First-principles data

According to r2SCAN on r2SCAN+rVV10 geometries, a C atom (bonded to O and Co; one of 7 alike) of intact adsorbed Co2(CO)8 on clean Si-Co-Si trilayer-terminated CoSi$_2$(111) (adsorbed at an areal density of 0.91/nm²) (remark: at best metastable, as a reacted form is lower) has a Bader charge on C in the ground state of 1.02 e, a q$_{Bader}$(C) with the core hole (hole charge included) of 0.36 e, an extra electrons in the adsorbate's Bader volumes with the core hole relative to the ground state (overestimate of charge transfer) of 0.90 and a range of initial-state C 1s core-level shifts among like atoms (max − min) of 0.30 eV. According to r2SCAN with a full core hole, an O atom (neighbours Ga at 1.90 Å (which has 4 O), Ga at 1.93 Å (5 O), In at 2.06 Å (4 O); 2.32 Å from the defect) at an O vacancy (charge +2; the missing O was bonded to 1 In, 1 Ga and 1 Zn; nearest metals Ga at 2.1 Å, In at 2.4 Å, Zn at 2.4 Å, Zn at 2.8 Å and In at 3.2 Å) in amorphous InGaZnO4 of low density (5.24 g/cm³) (remark: such values missed their lab check; a learned potential made the glass) has an oxygen K-edge absorption threshold shift ΔE relative to the same atom in the absence of the defect of -0.56 eV and a change in oxygen K-edge X-ray absorption centroid energy from that of the same atom without the defect of -0.46 eV. At the DD-PBE0 level, amorphous indium tantalum oxide (In:Ta = 5:1 in atomic ratio) with interstitial hydrogen (Fermi level at the conduction band edge, relative to ½H$_2$) (remark: a learned potential made the glass; not checked against measurements; single trapped electrons weren't searched, and may be lower in hybrids) shows a std. dev. of formation energy over sites, q = +1 of 0.22 eV and a site-to-site spread (1σ) in the formation energy of the -1 state with only the hydride counted for the -1 state of 0.33 eV. At the PBEsol ΔSCF on r2SCAN geometries level, the V$_{\mathrm{Zn}}$–Cl$_{\mathrm{Se}}$ complex in sphalerite zinc selenide (charge -1, atom: Se with 3 Zn at 2.38 to 2.40 Å, 2.3 Å from the defect) (remark: such values missed their lab check, which had only other elements) shows a ΔE$_B$(Se 3d) relative to the perfect crystal of -0.96 eV. According to HSE06, the P$_{\mathrm{In}}$–Be$_{\mathrm{In}}$ complex in zincblende indium phosphide (lowest-energy structure taken separately for each charge) has a (0/-1) charge transition level above the VBM at -1.5% hydrostatic volume change of 1.268 eV, a (0/-1) charge transition level above the VBM at +1.5% hydrostatic volume change of 1.230 eV, a (0/-1) transition level above the valence band maximum under -2% biaxial (001) in-plane strain, for the lowest-energy orientation of 1.145 eV, a (0/-1) transition level above the valence band maximum under +2% biaxial (001) in-plane strain, for the lowest-energy orientation of 1.035 eV, a thermodynamic transition level (0/-1) relative to the valence band maximum, uniaxial stress along [110] giving -1% strain, energetically preferred orientation of 1.178 eV and a thermodynamic transition level (0/-1) relative to the valence band maximum, uniaxial stress along [110] giving +1% strain, energetically preferred orientation of 1.159 eV. At the HSE06 + one-dimensional multiphonon theory level, the point defect Cu$_{\mathrm{Si}}$ in 3C-silicon carbide (total magnetization (μB): 2 for q = +1, 3 for q = 0) (remark: the spin is unsure; such values missed their lab check badly, and real capture can be far faster) shows a hole capture cross section by direct multiphonon emission at 300 K for the defect in charge state 0 of 5.6e-15 cm², a hole capture cross section by direct multiphonon emission at 150 K for the defect in charge state 0 of 8.2e-15 cm², a hole capture cross section by direct multiphonon emission at 450 K for the defect in charge state 0 of 4.3e-15 cm², a C$_p$ (300 K, direct multiphonon capture, defect charge q = 0 before capture) of 5e-08 cm³/s and an activation energy of the hole capture cross section near 300 K for charge state 0 of -0.02 eV. According to r2SCAN+rVV10 on rescaled PBEsol geometries, the manganese impurity atom on the (110) facet of tungsten (W) [Im$\bar{3}$m] (substitutional Mn on a mid-terrace top-layer W site of unreconstructed vicinal (5 4 $\bar{1}$), 11.6 Å wide terraces, one Mn every 8.2 Å along the [1$\bar{1}$1] step direction) (remark: relaxed with another moment than this method's) has a Mn magnetic moment of 3.4 Bohr magnetons. According to PBE0-D3(BJ) on r2SCAN+rVV10 geometries, the reaction Si-Si + H2 → Si-H + H-Si of one molecule with one Si-Si bond in amorphous Si$_{40}$O$_{70}$ cell representing SiOₓ at x = 1.75 (average of 2 typical bonds) (remark: barely checked against measurements; the glass is a bond-switching model; probably about 0.2 eV too low, to judge by coupled cluster on molecules; many such bonds gave no path) has a reaction barrier measured from the free molecule and the empty glass of 2.52 eV and an E$_{act}$ with respect to the molecule's most favorable state next to the bond of 2.64 eV. According to B3LYP-D4/C-PCM, the second intermediate (Int2) for NH$_2$O⁻ attack on Ge(SiH$_3$)$_2$(OH)-SiH$_3$ (a cluster representing SiGe) leading to Ge–Si bond rupture in water (3 further explicit waters, etchant at 1 mol/L, associative path; at this point: with the bond broken and a new group on the center) has a Ge–Si distance to the leaving group of 4.143 Å. At the PBE0-D3(BJ)/SMD//B3LYP-D4 level, the aqueous cleavage of the Si-H bond of Si(CH3)3-H (a cluster model of hydrogen-rich SiC or SiCO) by F⁻ (associative attack at 1 molar etchant, with 3 more water molecules included explicitly) (remark: this method missed its lab check) shows a Gibbs free energy change from the separated reactants to the product complex at 25 °C of 12.5 kJ mol⁻¹. At the r2SCAN on rescaled RPBE geometries level, P trapped at a vacancy in Ni [Fm-3m] (ferromagnetic, P next to 12 Ni) (remark: not checked against measurements; this functional tends to overestimate metals' moments) shows a ZPE-uncorrected E$_{bind}$(P_i–vacancy) with attraction taken as positive of 4.02 eV and an E$_b$(P–vacancy) for interstitial P (positive = attractive, incl. RPBE ZPE) of 4.07 eV. At the HSE06 on r2SCAN geometries level, a Ga atom (bonded to 4 O; 3.37 Å from the defect) at an O vacancy holding one H (charge +1; as H on metal; the missing O was bonded to 2 In and 1 Ga; nearest metals Ga at 1.8 Å, In at 2.1 Å, In at 2.6 Å, In at 3.2 Å and In at 3.7 Å) in amorphous In-Ga-Zn-O (In:Ga:Zn = 3:1:1) (remark: such values missed their lab check; a learned potential made the glass) shows a ⁷¹Ga QCC (C_Q) of -16.5 MHz.